First-principles data

DFT (PBEsol) run on Fe2Lu in P63/mmc, no. 194, neutral vacancy on the Lu sublattice, supercell of 36 atoms finished: density of states within about 0.4 eV of the Fermi level = 1.133 states/eV per atom, spin polarisation near the Fermi level = -9.82 %, net spin moment of the cell = 33.24 μB, largest spin moment on one atom = 1.689 μB
AM05 run on CmPd3 in Pm-3m, no. 221 (remark: doubtful) finished: density of states within about 0.4 eV of the Fermi level = 0.732 states/eV per atom
hybrid DFT (HSE06) run on Pd5ScTe in P4/mmm, no. 123, S dopant on a Te site, 1 of 4 replaced finished: density of states within about 0.4 eV of the Fermi level = 0.258 states/eV per atom
DFT (PBEsol) run on PtW in Amm2, no. 38, neutral Pt antisite on the W site (next to 8 Pt and 4 W), supercell of 36 atoms finished: density of states within about 0.4 eV of the Fermi level = 0.672 states/eV per atom
DFT (LDA) run on V2Mo2S3Te5 in P3m1, no. 156 finished: density of states within about 0.4 eV of the Fermi level = 0.428 states/eV per atom, spin polarisation near the Fermi level = -14.52 %, largest spin moment on one atom = 0.764 μB
DFT (PBEsol) run on Cr4SnSe8 in F-43m finished: density of states within about 0.4 eV of the Fermi level = 0.326 states/eV per atom, spin polarisation near the Fermi level = 68.72 %, largest spin moment on one atom = 2.811 μB
DFT (r2SCAN) run on Y8SbTe4Se3 in R-3m, no. 166, neutral vacancy on the Y sublattice (next to 3 Se and 3 Te), supercell of 32 atoms finished: density of states within about 0.4 eV of the Fermi level = 0.430 states/eV per atom
OFR2 run on Ti4Ru5Al in P4/mmm, Hf substituting for Ti (14-fold site), 25% Hf finished: density of states within about 0.4 eV of the Fermi level = 0.285 states/eV per atom
optB88-vdW run on LaI2 (lanthanum diiodide) in Cm, no. 8 finished: density of states within about 0.4 eV of the Fermi level = 0.842 states/eV per atom
r2SCAN+rVV10 run on Y3Fe8Ni in R-3m, neutral Y vacancy (20-fold site), 36-atom cell finished: density of states within about 0.4 eV of the Fermi level = 0.682 states/eV per atom, spin polarisation near the Fermi level = -50.34 %, net spin moment of the cell = 58.33 μB, largest spin moment on one atom = 2.926 μB
DFT (PBEsol) run on CrZr7N8 in R-3m, no. 166, neutral Cr antisite on the Zr site (site 1 of 4), supercell of 48 atoms finished: density of states within about 0.4 eV of the Fermi level = 0.328 states/eV per atom, spin polarisation near the Fermi level = -8.45 %, net spin moment of the cell = 8.114 μB, largest spin moment on one atom = 2.073 μB
DFT (PBEsol) run on Co6Ti4ScMg in I4/mmm, no. 139 finished: density of states within about 0.4 eV of the Fermi level = 0.830 states/eV per atom, spin polarisation near the Fermi level = 9.20 %, largest spin moment on one atom = 0.461 μB, energy of mixing from ScTi2Co3 and MgTi2Co3 in the P4/mmm structure = -11.37 meV/atom
DFT (PBEsol) run on Y8GeP3Te4 in R-3m, no. 166 finished: density of states within about 0.4 eV of the Fermi level = 0.318 states/eV per atom
LDA+SOC run on Sn2TiS6 in P-31m, no. 162, Sb dopant on a Sn site, with 25% antimony finished: density of states within about 0.4 eV of the Fermi level = 0.266 states/eV per atom
MS0 run on CrB-type scandium monosilicide in Cmcm, no. 63, Au dopant on a Sc site, 1 of 14 replaced finished: density of states within about 0.4 eV of the Fermi level = 0.462 states/eV per atom
MS-B86bl run on ZnNiRuHf in Pmmm, no. 47, Co dopant on a Ni site, 1 of 8 replaced finished: density of states within about 0.4 eV of the Fermi level = 0.283 states/eV per atom
r2SCAN+rVV10 run on GaCoRuGe in F-43m, no. 216 finished: density of states within about 0.4 eV of the Fermi level = 0.458 states/eV per atom
MS-PBEl run on BiPd8Pt2 in P-1, no. 2 finished: density of states within about 0.4 eV of the Fermi level = 1.219 states/eV per atom
DFT (r2SCAN) run on CaIrO3 (calcium iridate) in Cmcm, no. 63, Sb dopant on an Ir site, 1 of 6 replaced finished: density of states within about 0.4 eV of the Fermi level = 0.416 states/eV per atom
hybrid DFT (HSE06) run on Y4AsSe3 in Pm-3m, no. 221, Gd dopant on an Y site (next to 2 As and 4 Se), 1 of 16 replaced finished: density of states within about 0.4 eV of the Fermi level = 0.395 states/eV per atom, spin polarisation near the Fermi level = 1.80 %, net spin moment of the cell = 7.444 μB, largest spin moment on one atom = 7.137 μB
DFT (r2SCAN) run on Fr2KAgF6 in Fm-3m, neutral O interstitial, 30-atom cell (remark: doubtful: the average over energy may be far from the value at the Fermi level itself, and can even change the other way) finished: density of states within about 0.4 eV of the Fermi level = 0.363 states/eV per atom
HISS run on Rh3Si in I4/mcm, no. 140, In dopant on a Si site, 1 of 8 replaced finished: density of states within about 0.4 eV of the Fermi level = 0.527 states/eV per atom
optB88-vdW run on Ga6Ni4Ca in P-6m2, no. 187 finished: density of states within about 0.4 eV of the Fermi level = 0.401 states/eV per atom
hybrid DFT (HSE06) run on Cr16Si2Al9 in C2/m, no. 12, near configuration finished: density of states within about 0.4 eV of the Fermi level = 0.425 states/eV per atom
DFT (r2SCAN) run on Co4Cr in C2/m, no. 12, neutral Cr antisite on the Co site, supercell of 30 atoms (remark: doubtful: the cells may be in different spin or electronic states, so their differences needn't come from the stated change) finished: density of states within about 0.4 eV of the Fermi level = 0.941 states/eV per atom, spin polarisation near the Fermi level = -44.25 %, net spin moment of the cell = 34.45 μB, largest spin moment on one atom = 2.635 μB
hybrid DFT (HSE06) run on Ga2Mg4N in I41/amd, no. 141 finished: density of states within about 0.4 eV of the Fermi level = 0.123 states/eV per atom
DFT (r2SCAN) run on CrMo3 in P4/mmm, no. 123, Nb dopant on a Mo site (14-fold site), 1 of 24 replaced finished: density of states within about 0.4 eV of the Fermi level = 0.622 states/eV per atom
rev-vdW-DF2 run on Sn2InAg in P4/mmm, no. 123 finished: density of states within about 0.4 eV of the Fermi level = 0.392 states/eV per atom
r2SCAN+rVV10 run on CoFeTi2Sb2 in P-4m2, no. 115, neutral Fe antisite on the Sb site, supercell of 24 atoms (remark: doubtful) finished: density of states within about 0.4 eV of the Fermi level = 0.411 states/eV per atom, spin polarisation near the Fermi level = -27.95 %, net spin moment of the cell = 6.298 μB, largest spin moment on one atom = 3.053 μB
DFT (PBEsol) run on Zr5Pb3 in P63/mcm, Hf substituting for Zr (8-fold site), 5% Hf finished: density of states within about 0.4 eV of the Fermi level = 0.709 states/eV per atom
hybrid DFT (HSE06) run on HgCu2GeS2Te2 in Fmm2, no. 42, Mg dopant on a Cu site, 1 of 8 replaced finished: density of states within about 0.4 eV of the Fermi level = 0.120 states/eV per atom
DFT (LDA) run on Au5LuY2 in Amm2, no. 38 finished: density of states within about 0.4 eV of the Fermi level = 0.545 states/eV per atom